Relaxed structures from a DFT study of O on C's site at the C core of the 30° Shockley partial in SiC (F-43m)

They can include metastable forms and reference structures, such as a clean host or a free molecule. Learned potentials proposed many of the starting structures, and made any amorphous part.

The defect in the dipole's cell (C287OSi288, charge +1, net moment 1 μB), relaxed in r2SCAN:
576
Lattice="16.4965 -15.1155 0.7512 15.6266 15.1155 -0.6638 0 0 12.3218" pbc="T T T"
C 9.609 7.228 -0.273
Si 20.34 5.348 -0.166
C 20.322 7.231 -0.17
Si 11.406 7.854 -0.189
Si 22.091 7.866 -0.225
C 11.426 9.748 -0.167
C 16.85 2.197 -0.056
Si 13.265 2.822 -0.094
Si 18.616 2.83 -0.08
C 13.217 4.707 -0.143
C 18.571 4.715 -0.124
Si 15.002 5.336 -0.122
C 14.987 7.223 -0.131
Si 16.768 7.85 -0.127
C 16.777 9.74 -0.101
Si 13.221 10.371 -0.106
Si 18.554 10.363 -0.121
C 18.593 12.255 -0.066
Si 11.604 0.305 0.034
C 13.273 12.262 -0.034
Si 15.071 12.898 -0.014
C 9.833 -0.351 0.102
Si 9.961 -2.233 0.221
Si 20.633 -2.188 0.178
C 22.521 -5.334 0.317
C 24.323 -2.76 0.334
Si 8.226 -4.762 0.377
Si 24.316 -4.681 0.387
C 8.209 -2.871 0.383
C 6.456 -5.374 0.458
Si 4.737 -2.239 0.544
Si 26.151 -2.173 0.654
C 4.869 -0.342 0.69
C 31.692 -0.322 0.85
Si 3.111 0.312 0.752
Si 29.933 0.318 0.9
C 3.259 2.202 0.917
C 26.306 -0.285 0.957
Si 5.068 2.818 0.973
Si 26.524 2.895 1.138
C 5.106 4.705 1.063
C 26.545 4.768 1.169
Si 6.907 5.319 1.187
Si 8.709 7.873 1.24
C 8.73 2.105 1.326
C 24.752 2.349 1.257
C 10.51 4.685 1.328
Si 22.994 5.39 1.287
C 22.981 7.262 1.296
Si 10.553 2.794 1.385
Si 21.271 2.846 1.401
C 15.9 4.71 1.426
C 21.235 4.731 1.366
Si 12.309 5.327 1.381
Si 17.677 5.339 1.417
C 12.3 7.219 1.365
C 17.658 7.225 1.409
Si 14.091 7.849 1.406
Si 19.433 7.851 1.382
C 14.107 9.74 1.434
C 19.434 9.739 1.406
C 23.088 -0.309 1.49
Si 19.599 0.32 1.549
C 14.171 2.193 1.468
C 19.514 2.205 1.464
Si 15.948 2.824 1.471
Si 15.894 10.368 1.45
C 15.941 12.26 1.512
Si 17.727 12.893 1.501
C 12.492 -0.327 1.597
C 17.841 -0.318 1.579
Si 8.961 0.27 1.621
Si 14.264 0.309 1.569
Si 24.728 0.529 1.592
C 14.407 -12.902 1.695
Si 16.189 -12.272 1.674
C 16.233 -10.382 1.733
Si 18.018 -9.755 1.744
C 14.445 -5.347 1.749
Si 16.22 -4.72 1.736
C 16.17 -2.834 1.683
Si 12.601 -2.212 1.695
Si 17.941 -2.203 1.681
Si 12.691 -9.737 1.78
C 12.69 -7.855 1.796
C 18.033 -7.865 1.765
Si 14.465 -7.232 1.764
Si 19.82 -7.239 1.8
C 19.812 -5.348 1.78
Si 10.885 -4.732 1.809
Si 21.598 -4.712 1.828
C 10.839 -2.847 1.766
C 21.557 -2.823 1.762
Si 23.334 -2.158 1.785
C 23.417 -7.889 1.918
Si 9.131 -7.239 1.892
C 9.114 -5.356 1.902
Si 7.342 -2.322 1.945
O 7.341 -0.509 1.942
C 25.221 -5.331 1.964
Si 5.577 -4.765 2.021
Si 27.027 -4.726 2.112
C 5.593 -2.866 2.064
C 27.068 -2.833 2.189
Si 5.742 0.283 2.249
Si 28.886 -2.216 2.265
C 2.219 -0.326 2.276
Si 0.456 0.315 2.325
C 29.034 -0.322 2.417
Si 27.299 0.324 2.505
C 5.993 2.134 2.523
C 27.381 2.226 2.646
Si 25.66 5.387 2.73
Si 7.808 2.753 2.802
Si 23.89 2.948 2.825
C 7.809 4.66 2.768
C 23.876 4.802 2.815
Si 9.604 5.32 2.843
C 9.607 7.225 2.808
C 22.163 2.225 2.941
C 13.215 4.704 2.938
Si 20.341 5.347 2.914
C 14.986 7.222 2.949
C 20.322 7.231 2.91
Si 11.403 7.853 2.892
Si 22.092 7.863 2.856
C 11.421 9.749 2.914
Si 22.223 0.332 3.04
C 11.474 2.177 2.964
C 16.852 2.197 3.021
Si 13.263 2.818 2.989
Si 18.617 2.83 2.998
C 18.572 4.715 2.956
Si 15.001 5.334 2.959
Si 16.767 7.849 2.955
C 16.776 9.739 2.98
Si 13.217 10.371 2.976
Si 18.554 10.363 2.966
C 13.263 12.263 3.048
C 18.594 12.256 3.019
C 15.179 -0.321 3.115
C 20.485 -0.31 3.116
Si 11.587 0.298 3.127
Si 16.939 0.311 3.103
Si 15.06 12.897 3.067
C 17.068 -12.906 3.203
Si 18.861 -12.276 3.216
C 13.505 -2.84 3.235
C 18.853 -2.833 3.246
Si 15.269 -2.206 3.209
C 9.788 -0.354 3.205
Si 13.531 -12.265 3.253
C 13.568 -10.376 3.304
C 18.909 -10.387 3.284
Si 20.703 -9.764 3.341
Si 15.347 -9.749 3.281
C 15.355 -7.861 3.301
Si 11.802 -7.236 3.346
Si 17.136 -7.235 3.301
C 11.782 -5.356 3.334
C 17.12 -5.347 3.285
Si 13.552 -4.724 3.288
Si 18.902 -4.72 3.302
Si 9.955 -2.233 3.316
Si 20.629 -2.194 3.262
C 10.029 -7.859 3.405
C 20.723 -7.868 3.355
Si 22.517 -7.239 3.43
C 22.522 -5.331 3.397
C 24.332 -2.75 3.41
C 6.456 -5.374 3.542
Si 8.223 -4.755 3.467
Si 24.319 -4.677 3.466
C 8.192 -2.841 3.481
Si 4.744 -2.245 3.657
Si 26.18 -2.185 3.731
C 4.909 -0.351 3.77
Si 3.12 0.308 3.834
C 31.665 -0.322 3.93
C 26.421 -0.317 4.048
Si 29.911 0.318 3.987
Si 24.774 0.527 3.957
C 3.258 2.199 3.998
Si 5.066 2.812 4.069
C 5.104 4.705 4.134
Si 26.538 2.902 4.221
C 26.55 4.772 4.249
C 24.781 2.342 4.343
Si 6.904 5.322 4.269
Si 8.708 7.874 4.32
C 8.748 2.124 4.415
C 10.516 4.691 4.41
C 21.233 4.729 4.446
Si 22.992 5.388 4.375
C 12.302 7.221 4.445
C 22.982 7.256 4.377
C 14.18 2.194 4.546
C 19.51 2.205 4.544
Si 10.553 2.797 4.472
Si 15.952 2.825 4.55
Si 21.267 2.845 4.484
C 15.902 4.709 4.506
Si 12.311 5.33 4.462
Si 17.677 5.337 4.497
C 17.656 7.221 4.489
Si 14.091 7.849 4.486
Si 19.43 7.845 4.464
C 14.106 9.739 4.513
C 19.427 9.726 4.488
Si 15.89 10.367 4.53
C 23.196 -0.273 4.595
Si 14.284 0.309 4.637
Si 19.587 0.32 4.637
C 15.933 12.258 4.589
Si 17.714 12.894 4.58
C 12.531 -0.33 4.655
C 17.834 -0.318 4.661
C 14.398 -12.901 4.775
Si 16.182 -12.27 4.755
C 16.23 -10.38 4.813
Si 18.016 -9.751 4.825
C 18.032 -7.861 4.845
Si 14.466 -7.231 4.845
C 14.445 -5.347 4.831
Si 16.22 -4.719 4.817
C 10.861 -2.863 4.831
C 16.169 -2.834 4.764
C 21.573 -2.809 4.842
Si 12.615 -2.216 4.767
Si 17.939 -2.203 4.762
Si 8.923 0.259 4.82
Si 12.694 -9.735 4.861
C 12.692 -7.854 4.877
Si 19.821 -7.235 4.881
C 19.815 -5.342 4.86
Si 10.893 -4.745 4.881
Si 21.604 -4.704 4.908
Si 23.363 -2.14 4.872
C 23.416 -7.887 4.997
Si 9.137 -7.258 4.96
C 9.131 -5.392 4.959
C 25.219 -5.33 5.044
Si 5.57 -4.774 5.11
Si 7.333 -2.304 5.12
Si 27.024 -4.726 5.198
C 5.574 -2.904 5.162
C 27.062 -2.834 5.282
C 2.192 -0.325 5.339
Si 28.878 -2.209 5.353
Si 0.442 0.317 5.393
Si 5.713 0.294 5.404
C 29.009 -0.314 5.519
Si 27.251 0.338 5.605
C 5.956 2.177 5.615
C 7.337 -0.494 5.684
C 27.379 2.232 5.733
C 7.807 4.673 5.847
Si 25.657 5.382 5.812
Si 7.798 2.763 5.874
Si 23.896 2.904 5.895
C 23.88 4.777 5.891
Si 9.605 5.325 5.922
C 9.608 7.23 5.887
Si 22.091 7.855 5.936
C 11.501 2.185 6.039
C 22.159 2.225 6.016
C 13.223 4.71 6.017
C 18.571 4.713 6.037
Si 15.005 5.337 6.039
Si 20.34 5.344 5.995
C 14.986 7.223 6.029
C 20.321 7.224 5.991
Si 16.766 7.849 6.034
Si 11.405 7.855 5.972
C 11.424 9.748 5.993
Si 18.546 10.359 6.043
Si 22.256 0.343 6.103
C 16.853 2.197 6.103
Si 13.275 2.826 6.066
Si 18.617 2.83 6.08
C 16.771 9.736 6.06
Si 13.219 10.371 6.055
C 18.567 12.246 6.097
C 13.267 12.262 6.127
Si 15.062 12.898 6.148
C 15.178 -0.32 6.201
C 20.5 -0.304 6.181
Si 11.673 0.3 6.19
Si 16.938 0.311 6.186
C 17.062 -12.904 6.28
Si 13.528 -12.265 6.338
Si 18.855 -12.272 6.296
C 13.505 -2.838 6.319
C 18.855 -2.83 6.325
Si 15.269 -2.205 6.291
Si 20.631 -2.188 6.338
C 9.978 -0.367 6.252
C 13.567 -10.375 6.386
C 18.906 -10.383 6.362
Si 20.702 -9.766 6.419
Si 15.346 -9.748 6.363
C 15.355 -7.86 6.382
C 20.722 -7.869 6.434
Si 11.8 -7.236 6.429
Si 17.136 -7.233 6.382
C 11.781 -5.355 6.418
C 17.12 -5.346 6.366
Si 13.55 -4.723 6.371
Si 18.902 -4.718 6.382
Si 9.992 -2.258 6.382
C 10.026 -7.861 6.489
Si 22.516 -7.239 6.51
C 22.52 -5.332 6.477
Si 8.255 -4.826 6.528
Si 24.315 -4.679 6.548
C 8.278 -3.003 6.52
C 24.322 -2.759 6.494
C 6.464 -5.394 6.618
Si 4.701 -2.235 6.722
Si 26.151 -2.172 6.815
C 4.732 -0.339 6.842
Si 3.043 0.32 6.919
C 31.678 -0.321 7.011
C 26.307 -0.284 7.118
Si 29.926 0.319 7.061
C 3.236 2.211 7.081
Si 5.056 2.823 7.145
C 5.099 4.714 7.222
Si 26.524 2.895 7.301
C 26.544 4.768 7.334
Si 6.903 5.326 7.348
C 7.374 -0.508 7.431
C 24.752 2.349 7.419
Si 22.994 5.384 7.449
Si 8.709 7.877 7.401
C 8.789 2.146 7.468
Si 10.571 2.814 7.539
C 10.527 4.704 7.486
C 21.234 4.727 7.527
Si 12.316 5.337 7.54
C 12.305 7.227 7.525
C 22.983 7.252 7.457
Si 19.432 7.847 7.541
C 14.183 2.197 7.629
C 19.514 2.204 7.626
Si 15.954 2.827 7.631
Si 21.271 2.844 7.562
C 15.904 4.711 7.587
Si 17.678 5.339 7.577
C 17.658 7.223 7.569
Si 14.093 7.852 7.567
C 14.106 9.742 7.595
C 19.431 9.729 7.563
Si 15.89 10.368 7.611
C 17.84 -0.318 7.743
C 23.088 -0.309 7.652
Si 9.012 0.269 7.704
Si 14.29 0.311 7.732
Si 19.598 0.319 7.711
C 15.931 12.259 7.674
Si 17.712 12.894 7.663
Si 16.183 -12.27 7.836
C 16.17 -2.833 7.847
Si 17.941 -2.203 7.843
C 12.543 -0.325 7.759
Si 24.729 0.529 7.754
C 14.401 -12.901 7.856
C 16.231 -10.38 7.894
Si 18.016 -9.752 7.906
Si 12.69 -9.736 7.943
C 18.031 -7.863 7.926
Si 14.464 -7.231 7.927
C 14.444 -5.346 7.913
C 19.811 -5.347 7.941
Si 16.219 -4.719 7.898
C 10.866 -2.86 7.926
C 21.556 -2.822 7.924
Si 12.618 -2.211 7.857
Si 23.334 -2.158 7.946
C 12.689 -7.855 7.96
Si 19.819 -7.237 7.962
Si 10.892 -4.743 7.97
Si 21.598 -4.711 7.989
Si 7.365 -2.316 7.998
C 23.416 -7.883 8.078
Si 9.138 -7.26 8.054
C 9.133 -5.399 8.06
C 25.221 -5.329 8.125
Si 5.575 -4.768 8.172
C 5.592 -2.894 8.204
Si 27.027 -4.724 8.274
Si 5.8 0.269 8.293
C 27.068 -2.832 8.351
Si 28.885 -2.215 8.427
C 2.179 -0.326 8.444
Si 0.436 0.318 8.492
C 29.034 -0.321 8.583
Si 27.299 0.325 8.669
C 5.994 2.151 8.671
C 27.38 2.226 8.81
Si 7.821 2.758 8.928
C 7.814 4.671 8.921
Si 25.659 5.389 8.898
Si 23.89 2.948 8.988
C 23.876 4.802 8.979
Si 9.61 5.328 8.997
C 9.61 7.232 8.967
Si 22.093 7.862 9.013
C 11.492 2.189 9.118
C 22.163 2.225 9.103
Si 13.272 2.825 9.146
C 13.222 4.711 9.097
C 18.573 4.715 9.117
Si 15.005 5.338 9.119
Si 20.341 5.347 9.075
C 14.988 7.225 9.109
C 20.323 7.228 9.07
Si 11.406 7.858 9.052
Si 16.769 7.851 9.114
C 16.777 9.739 9.139
C 11.423 9.753 9.075
Si 13.218 10.373 9.138
Si 18.555 10.363 9.118
Si 22.223 0.333 9.202
C 16.853 2.197 9.185
Si 18.617 2.83 9.161
C 13.264 12.265 9.212
C 18.595 12.255 9.17
Si 15.061 12.898 9.231
C 9.859 -0.345 9.306
C 15.181 -0.319 9.289
C 20.484 -0.31 9.279
Si 11.616 0.307 9.262
Si 16.94 0.312 9.27
C 17.059 -12.903 9.365
Si 13.53 -12.265 9.417
Si 18.853 -12.27 9.377
C 18.906 -10.382 9.447
Si 15.347 -9.749 9.444
C 17.12 -5.346 9.448
C 13.505 -2.837 9.405
C 18.853 -2.832 9.408
Si 9.958 -2.228 9.45
Si 15.269 -2.205 9.376
Si 20.629 -2.194 9.424
C 13.568 -10.375 9.467
Si 20.701 -9.761 9.502
C 15.355 -7.86 9.464
C 20.722 -7.865 9.517
Si 11.801 -7.233 9.514
Si 17.136 -7.234 9.463
C 11.781 -5.352 9.505
Si 13.551 -4.721 9.455
Si 18.902 -4.719 9.464
C 10.028 -7.857 9.579
Si 22.517 -7.237 9.591
C 22.523 -5.329 9.558
Si 8.229 -4.762 9.594
Si 24.319 -4.676 9.627
C 8.212 -2.878 9.571
C 24.332 -2.749 9.571
C 6.458 -5.379 9.694
Si 4.752 -2.243 9.78
Si 26.18 -2.184 9.893
C 4.904 -0.349 9.873
Si 3.13 0.31 9.969
C 31.667 -0.322 10.103
Si 24.775 0.528 10.12
C 26.422 -0.317 10.211
Si 29.913 0.318 10.156
C 3.261 2.201 10.151
Si 5.074 2.811 10.206
C 5.107 4.706 10.294
Si 26.538 2.903 10.385
C 26.55 4.773 10.415
Si 6.908 5.32 10.423
C 24.782 2.343 10.505
Si 22.992 5.393 10.537
C 22.98 7.264 10.541
Si 8.709 7.875 10.48
C 8.773 2.157 10.551
Si 10.562 2.817 10.618
Si 21.267 2.847 10.646
C 10.524 4.704 10.567
C 21.233 4.732 10.608
Si 12.315 5.337 10.62
C 12.305 7.226 10.605
C 17.657 7.222 10.65
Si 19.431 7.847 10.621
Si 14.094 7.852 10.646
C 19.429 9.728 10.644
C 14.175 2.195 10.71
C 19.51 2.206 10.706
Si 15.95 2.824 10.712
C 15.901 4.71 10.668
Si 17.677 5.338 10.658
C 14.11 9.743 10.674
Si 15.896 10.37 10.689
Si 17.732 12.894 10.735
C 12.502 -0.325 10.832
C 17.833 -0.318 10.827
C 23.197 -0.272 10.757
Si 8.956 0.297 10.802
Si 14.269 0.31 10.808
Si 19.587 0.32 10.8
C 15.945 12.261 10.75
C 14.398 -12.902 10.939
Si 16.182 -12.27 10.918
C 16.169 -2.834 10.929
Si 12.602 -2.209 10.933
Si 17.939 -2.203 10.925
C 16.231 -10.381 10.976
Si 18.016 -9.751 10.987
Si 12.694 -9.733 11.024
C 12.692 -7.852 11.042
C 18.033 -7.862 11.008
Si 14.466 -7.23 11.009
Si 19.822 -7.235 11.043
C 14.445 -5.346 10.995
C 19.815 -5.343 11.022
Si 10.884 -4.729 11.047
Si 16.22 -4.719 10.98
C 10.841 -2.845 10.998
C 21.574 -2.809 11.004
Si 23.364 -2.14 11.034
Si 9.13 -7.236 11.13
C 9.113 -5.353 11.133
Si 21.605 -4.704 11.07
Si 7.337 -2.306 11.148
C 7.357 -0.484 11.133
C 23.418 -7.887 11.158
C 25.22 -5.33 11.206
Si 5.57 -4.771 11.256
C 5.582 -2.901 11.297
Si 27.025 -4.726 11.359
C 27.063 -2.833 11.444
Si 28.879 -2.209 11.515
C 2.233 -0.325 11.504
Si 5.768 0.303 11.487
Si 0.466 0.315 11.559
C 29.01 -0.315 11.684
Si 27.253 0.337 11.768
C 5.972 2.174 11.763
C 27.38 2.231 11.895
Si 7.799 2.757 12.01
C 7.811 4.666 12.007
Si 25.655 5.391 11.974
Si 23.896 2.908 12.056
C 23.88 4.782 12.053
Si 9.605 5.324 12.079
C 11.478 2.184 12.201
C 22.16 2.227 12.178
C 20.501 -0.304 12.342
Si 16.932 0.311 12.35
Si 22.257 0.344 12.264
C 17.072 -12.906 12.441
C 15.166 -0.32 12.367
Si 13.53 -12.266 12.5
Si 18.866 -12.277 12.452
C 13.569 -10.376 12.548
C 18.911 -10.388 12.524
Si 15.347 -9.749 12.525
C 15.356 -7.861 12.544
Si 17.137 -7.234 12.544
C 17.122 -5.347 12.527
Si 13.547 -4.721 12.533
Si 18.904 -4.718 12.544
C 13.495 -2.835 12.482
C 18.856 -2.831 12.486
Si 15.263 -2.205 12.454
Si 20.706 -9.769 12.578
C 20.724 -7.872 12.597
Si 11.798 -7.23 12.591
C 11.774 -5.347 12.581
C 10.021 -7.847 12.654
Si 22.517 -7.241 12.671
